Q: What does LDA on r²SCAN+rVV10 geometries give for Mg in place of Ti paired with a vacancy of O at the 180° domain wall on (100) in tetragonal PbTiO3 (with a and b clamped to SrTiO3, charge 0, defect at (0.5, 0.5, 0.5) and (0.5, 0.5, 0) of the non-polar parent's cell, one defect per 65 Å² of wall) (remark: not checked against measurements; the defect partly reverses its neighbours)?
A: The defect-to-DW binding energy (positive means attraction) is 0.073 eV.

Q: What does r²SCAN on r²SCAN+rVV10 geometries give for Zr impurity replacing Hf at the 180° DW on (010) in the polar o-phase (Pca2_1) of Hf<sub>0.5</sub>Zr<sub>0.5</sub>O<sub>2</sub> (tetragonal pattern kept, polar layers in register, cations ordered in planes alternating along c, -1% biaxial strain across the polar axis, charge 0, defect at (0, 0, 0) of the non-polar parent cell, one defect per 53 Å² of wall) (remark: not checked against measurements)?
A: The defect-to-DW binding energy (positive means attraction) is 0.026 eV and the defect energy offset between the two domains, magnitude is 0.000 eV.

Q: What does r²SCAN on r²SCAN+rVV10 geometries give for the Mg_Ti–V_O defect complex at the 180° (100) domain wall in tetragonal BaTiO<sub>3</sub> (with the a and b lattice parameters set to those of SrTiO<sub>3</sub>, net charge 0, defect at (0.5, 0.5, 0.5) and (0.5, 0.5, 0) in non-polar parent-cell coordinates, 65 Å² wall area per defect) (remark: not checked against measurements; the defect partly reverses its neighbours)?
A: The defect-to-DW binding energy (positive means attraction) is 0.022 eV and the defect energy offset between the two domains, magnitude is 0.038 eV.

Task: estimate the r²SCAN on r²SCAN+rVV10 geometries result for N-bound H⁺ at the 180° (21-30) DW in wz-AlN (IDB* inversion domain boundary, kinks every 2½ unit cells, wall step by motion of these kinks, defect charge +1, 1 defect per 123 Å² of wall) (remark: not checked against measurements; uncorrected for its images' field, which can attract the wall).
Answer: defect-to-DW binding energy (positive means attraction) 0.525 eV and defect energy offset between the two domains, magnitude 0.000 eV